Computed values

compound  system  theory  remark  reaction energy (from the separated reactants to the adsorbed products) [eV]
bare W(110)  reaction OctPO3H2 → C8H18O3P* + H* (by O-H scission; OctPO3H2 = octylphosphonic acid), 1.48 nm² cell  rev-vdW-DF2//r2SCAN+rVV10  not checked against measurements  -3.67